Calculated properties

Q: What does PBEsol on rescaled r2SCAN geometries give for cleavage on the (100) plane of CdTe in F-43m (cut between atomic planes 1.64 Å apart, with Te outermost on one side and Cd on the other) (remark: not checked against measurements; may be of another magnetic state)?
A: The peak traction (in rigid separation, estimated at r2SCAN's peak opening) is 12.1 GPa.